{"formula": "Al3InPAs3", "sg": "Pm", "case": "Ga substituting for Al (next to 4 As), 1 in 12", "xc": "PBEsol", "length of lattice vector a [Å]": 6.645, "lattice constant b [Å]": 4.029, "c-axis length [Å]": 6.985, "doped-site bond distance d_avg, averaged over the 4 nearest neighbours [Å]": 2.440, "change in average atomic volume [%]": -0.029}
{"formula": "WMoS2Se2", "sg": "P3m1", "case": "Bi substituting for S (next to 3 W), under +1.5% of biaxial strain in the (0001) plane, 1 in 8", "xc": "r2SCAN", "maximum site-projected spin moment [μB]": 0.220}
{"formula": "HfZrSe2Te2", "sg": "P2/m", "case": "sheet, 2 layers", "xc": "rev-vdW-DF2", "workfunction [eV]": 5.15}
{"formula": "HfZrBr₈", "sg": "P2", "case": "Te replacing Br (site 2 of 4), 1 in 32", "xc": "optB88-vdW", "calculated widest DOS gap near the Fermi level E_F [eV]": 1.286, "calculated energy of the lowest unoccupied state relative to the highest occupied state [eV]": 0.206}